Calculated properties

TaN(001)/a-Al2O3/TaN(001) MIM structure with 4.8 added oxygen atoms per nm², Al atom (bonded to 5 O at 1.90 to 1.97 Å and 1 F at 1.91 Å; bonded to the added F; 4.0 Å into the amorphous Al2O3 from the electrode's outer plane) at F on O's site (2.1 Å into the amorphous Al2O3 from the electrode's outer plane) in a stack | r²SCAN (remark: one small model of the interface; the stack has a lower, rebuilt form) | Bader atomic charge QB(Al) in the electronic ground state: 2.60 e | number of screening electrons drawn onto the core-hole atom in states within roughly 1 eV of the Fermi energy: 0.00
α-cristobalite SiO2(101) at a hydroxyl coverage of 4.9 nm⁻² (one OH per silanol Si), reaction O-SiHCl2* + H2O → O-SiCl2(OH)* + H2 (co-reactant's ligand exchange; following O-H* + SiHCl3 → O-SiHCl2* + HCl; the grafted Si is bonded to one O of the surface), A_cell = 1.63 nm² | r²SCAN+rVV10 | position of the slab's highest filled level on the vacuum scale following the reaction and release of any volatile product: -8.17 eV | slab LUMO energy relative to vacuum after the reaction step (any gaseous product removed): -1.73 eV | outward dipole of the supercell after the reaction and removal of any gaseous by-product, minus that of the pre-reaction surface: -0.24 e Å
aqueous Ga–P oxidation reaction between H2O2 and the Ga(OH)2(H2O)–PH2 molecular cluster model of GaP, stepwise oxidation mechanism, 6 additional explicit waters, etchant concentration 1 mol/L | PBE0-D3(BJ)/SMD//B3LYP-D4 (remark: this method missed its lab check; includes the metal's uptake of water; the metal may hold too few waters) | free energy of the pre-reaction complex with respect to the isolated reactants at 25 °C: -14.5 kJ/mol | free energy of the Ga–O bond-forming transition state TS1 relative to the isolated reactants at 25 °C: 41.6 kJ/mol | Gibbs free energy of the first intermediate (bond intact, new non-water ligand on the metal) relative to the separated reactants at 25 °C: -14.3 kJ/mol | Gibbs free energy of the second transition state (H transfer) relative to the separated reactants at 25 °C: 46.8 kJ/mol | free energy of intermediate 2, with the bond unbroken and a new non-aqua ligand on the metal centre, relative to the isolated reactants at 25 °C: 10.6 kJ/mol | Gibbs free energy of TS3 relative to separated reactants, P-O formation with Ga-P and O-O cleavage and H transfer, at 25 °C: 69.5 kJ/mol
Si(100)-(2×1), with one OH and one H on each dimer, and every OH on the same side of the row, band of the Si-O stretch of OH bonded to Si (mixed with the motion of the slab's own bonds; 4 modes per cell), 1.2 nm² cell | rev-vdW-DF2 | ω_harm (intensity-weighted mean): 794 cm⁻¹
hydroxylated monoclinic HfO2(-111), with 2.3 terminal OH and 2.3 bridging OH per nm², band of the C-C stretch of CH3 bonded to C (2 modes per cell) at the reacting site after the step O-H* + GaEt3 → O-GaEt2* + C2H6, 1.3 nm² cell | PBEsol (remark: such values missed their lab check in r2SCAN+rVV10; the product may have lower forms) | ω_harm (intensity-weighted mean): 1020 cm⁻¹
CaF2 (#225), vacancy–titanium complex (V_Ca–Ti_Ca), in the lowest-energy configuration along its migration path | HSE06 (remark: a rival form or path lies close; not checked against measurements) | relaxation volume in charge state 0: 8.2 Å³
the reaction Ti(N(CH3)2)2Cl2* → Ti(CH3NCH2)(N(CH3)2)Cl2* + H* on Al-terminated Al3Ti(110) precovered with 7.1 CH3 per nm², 1.4 nm² cell | RPBE//rev-vdW-DF2 (remark: the layer has a lower arrangement that the search missed; the program warned about an electronic state; the search may have missed a lower arrangement of the layer; the layer is metastable) | energy of the activated complex relative to the reactant in the gas phase: 3.29 eV
a shorted capacitor of polar (Pca21) Hf0.5Zr0.5O2 (111) between Rh(111) electrodes, 6 cation planes thick, ordered alloy, fcc Rh strained to fit the film, abrupt single-domain model, polarization counted from cubic fluorite, with 1/2 F added for each outermost cation at its top interface, polarized away from the top interface | r²SCAN+rVV10 (remark: not checked against measurements) | E⊥ in the film (normal to the film plane, negative if opposing P): 0.6 MV/cm
Ti2AlC (P63/mmc), In migration by the vacancy mechanism, on Al's site, paired with a vacancy of Al | optB86b-vdW on r²SCAN geometries (remark: not checked against measurements; activation energies built on it missed their lab check) | Em in the (001) plane: 0.80 eV | E_saddle,max (solute hops) − E_min (solute–vacancy pair): 0.68 eV
bare zinc-blende ZnS(110), S atom (bonded to H and C, and to Zn of the surface) of intact adsorbed EtSH, coverage 0.82 per nm² | r²SCAN on r²SCAN+rVV10 geometries | Bader effective charge of sulfur in the ground state: -0.03 e | Bader charge of S with the core hole (hole charge included): -0.09 e | extra electrons in the adsorbate's Bader volumes with the core hole relative to the ground state (overestimate of charge transfer): 0.26
product complex for the gas-phase silylation reaction ZrF4 + SiH2Cl2 → Zr(SiHCl2)F3 + HF, singlet state | PBE0-D3(BJ)//ωB97X-D3(BJ) (remark: not checked against measurements) | enthalpy minus the summed enthalpies of the isolated reactants, all at 298 K: 146.5 kJ/mol
BH3* → BH2* + H* on Mo(321) precovered with 3.6 N(CH3)2/nm², slab cell with a surface area of 1.11 nm² | optB88-vdW//rev-vdW-DF2 (remark: the same calculation in rev-vdW-DF2 missed its lab check on clean surfaces' barriers; the layer rearranges into a higher form than its reference, and a lower one may exist) | reverse barrier referenced to the products adsorbed separately: 0.59 eV
Al(CH3O)Cl adsorbed on Al-terminated D023-ZrAl3(110) | rev-vdW-DF2 (remark: this method missed its lab check) | E_f [Al(s)/CH4(g)/H2O(g)/HCl(g)/H2(g) references]: -2.48 eV
reaction CuO(Cp)* → CuO* + (Cp)* on Cu(111) | RPBE//rev-vdW-DF2 (remark: this method puts whole depositions too far uphill) | surface reaction energy ΔE, each adsorbate in its own cell: 0.47 eV
a shorted capacitor of polar (Pca21) Hf0.5Zr0.5O2 (111) between Ir(111) electrodes, 6 cation planes thick, ordered alloy, fcc Ir strained to fit the film, abrupt single-domain model, polarization counted from cubic fluorite, with 1/2 O removed for each outermost cation at its top interface, polarized toward the top interface | PBEsol with a finer k-mesh on r²SCAN+rVV10 geometries (remark: the same calculation in HSE06 missed its lab check) | n-type SBH (polarization away from the interface): 1.78 eV | electron Schottky barrier height with polarization pointing toward the interface: 1.69 eV | φBp at the interface where P points from the electrode into the film: 2.23 eV | hole Schottky barrier height with polarization pointing toward the interface: 2.32 eV
Ge, substitutional platinum dopant | HSE06 (remark: an unsure finite-size correction; unreliable, as a larger cell changes the relaxation energy greatly; this method missed its lab check on levels) | lattice reorganization energy λ (h⁺ capture, initial q = -1): 0.12 eV
SiH3SiH2/Si-terminated Mo3Si(110) with an F precoverage of 17.7 nm⁻², slab cell with a surface area of 1.35 nm² | RPBE//rev-vdW-DF2 (remark: the same calculation in rev-vdW-DF2 missed its lab check on clean surfaces; the surface itself rearranges; the layer rearranges into a higher form than its reference, and a lower one may exist; an adsorbed state may be short-lived) | formation energy with SiH4(g) and H2(g) as reference states: 1.71 eV
the transition state for diffusion of H into the Si-terminated ZrSi2(021) surface, axes c < a < b, 1.6 H atoms/nm², between its most stable site up to 2.58 Å deep and that 2.58 to 5.16 Å deep | rev-vdW-DF2 | greatest distance moved by a host atom: 0.20 angstrom | host-lattice strain energy: 0.18 eV
amorphous HfO2 on amorphous In3GaZn2O8, Zn atom (bonded to 4 O at 1.89 to 1.99 Å; 2.2 Å from the defect's centre; 5.0 Å into the amorphous In3GaZn2O8 from the interface) at interstitial H (charge +1; 3.2 Å into the amorphous In3GaZn2O8 from the interface) in a stack | r²SCAN ΔSCF on HSE06 geometries (remark: atoms' shifts narrowly missed their lab check; one small model of the interface) | ΔBE (Zn 2p, same atom, with defect minus without): 0.51 eV
rhombohedral Bi2Te3 (#166), substitutional cobalt impurity at the bismuth site | r²SCAN+rVV10 | no. of unpaired electrons for defect charge -1: 3 | no. of unpaired electrons for defect charge -2: 2 | local magnetic moment on the Co atom in charge state -1, within its PAW sphere: 2.41 μB | local magnetic moment on the Co atom in charge state -2, within its PAW sphere: 1.88 μB
GaSb (F-43m) with Ge on 1.56% of the Ga sites (2.7×10²⁰ cm⁻³), periodic array of neutral dopants, at the undoped r2SCAN+rVV10 lattice, no spin-orbit coupling | LAK on r²SCAN geometries (remark: not checked against measurements) | number of delocalised electrons contributed per dopant: 1
gaseous Zn(SH)2, name: bis(sulfanyl)zinc | G0W0@ωB97X-D3(BJ)//ωB97X-D3(BJ) | BE of occupied level 1 (levels counted from the highest, degeneracies grouped): 9.9 eV
the reaction CH* → C* + H* on Ir(100) | rev-vdW-DF2 | dTS(C-H), breaking bond: 1.46 angstrom | ν‡ (magnitude of the imaginary frequency, fixed slab): 961 cm⁻¹ | q_ads(TS), net Bader charge: -0.49 e | zero-point energy contribution to the forward activation barrier: -0.14 eV
freestanding (001)-oriented Hf0.5Zr0.5O2 thin film 6 cation layers thick, cut from the ferroelectric orthorhombic Pca2_1 phase, polarization parallel to c, Hf and Zr on alternate planes, 1×2 cell, 2 × (OH⁻ added at the polarization's positive face, H⁺ added at its negative face), 2 Sc substituting Hf and 1 O vacancy per 53 Å² cell, dopants in the outermost cation layer at the polarization's positive face | LDA on r²SCAN+rVV10 geometries (remark: the same calculation in r2SCAN+rVV10 missed its lab check; includes a lasting rearrangement of the host; includes a rearrangement of a face with the dopants in the middle) | dopant segregation energy referenced to the mid-film site, negative when segregation is favored: -0.100 eV per Sc